{"formula": "Cu2ZnSiTe2Se2", "sg": "C2", "case": "Al on Si's site", "xc": "a hydrogen-like model (on r2SCAN's band mass)", "remark": "a hydrogen-like estimate", "defect's acceptor level, above the valence-band top [eV]": 0.05, "defect's deepest level, from the nearer band edge [eV]": 0.05}
{"formula": "Hf2ZrAs", "sg": "Cmcm, No. 63", "xc": "r2SCAN", "surface energy of the lowest termination of the easiest face [J/m²]": 1.57, "work function of the lowest termination of the easiest face [eV]": 3.49}
{"formula": "SrCaSi3", "sg": "Cmcm, No. 63", "xc": "LDA", "density [g/cm³]": 3.24, "energy above competing phases [meV/atom]": 16, "states at Fermi level [per eV per atom]": 0.41}
{"formula": "Cu6Zn3Al", "sg": "P21/m, No. 11", "xc": "r2SCAN", "density [g/cm³]": 8.15, "energy above competing phases [meV/atom]": 18, "cohesive energy [eV/atom]": 3.27, "states at Fermi level [per eV per atom]": 0.26}
{"formula": "Sc6SiS5", "sg": "C2/m, No. 12", "xc": "r2SCAN+rVV10", "volume [Å³ per atom]": 18.1}
{"formula": "Sc3GeSe2", "sg": "Fddd, No. 70", "xc": "r2SCAN+rVV10", "volume [Å³ per atom]": 20.5}
{"formula": "Mn3FeAl4", "sg": "P4/mmm, No. 123", "xc": "r2SCAN", "mean energy of a set of vacancies [eV]": 1.24}
{"formula": "Rb2SbBr5", "sg": "I4mm, No. 107", "xc": "r2SCAN+rVV10", "bulk modulus [GPa]": 13}
{"formula": "Y6Al3O(021) surface", "sg": "Cmc21, No. 36", "xc": "r2SCAN", "surface energy [J/m²]": 1.12}
{"formula": "La6BiO12", "sg": "R-3, No. 148", "xc": "r2SCAN", "net moment [μB per atom]": 0.05}
{"formula": "Zr3Ta2C5", "sg": "R-3m, No. 166", "xc": "PBEsol", "density [g/cm³]": 9.68, "energy above competing phases [meV/atom]": 6, "states at Fermi level [per eV per atom]": 0.27}
{"formula": "SnSe2", "sg": "P21/c, No. 14", "xc": "HSE06", "theoretical band gap [eV]": 1.66, "experiment": "SnSe2 (P-3m1): band gap = 1.03 eV (n-type)"}
{"formula": "Mo3Al2C(111) surface", "sg": "P4132, No. 213", "xc": "r2SCAN", "surface energy [J/m²]": 2.32}
{"formula": "CaMg15Te8S8", "sg": "C2", "xc": "HSEsol", "energy of formation [eV per atom]": -1.29}
{"formula": "CaIn", "sg": "Pm-3m, No. 221", "xc": "r2SCAN", "energy of formation [eV per atom]": -0.58}
{"formula": "stannite Cu2ZnGeSe4", "sg": "I-42m", "xc": "derived from HSE06, and from the study of doping limits (r2SCAN+rVV10, against HSE06's band edges)", "span between the two doping limits [eV]": 0.46}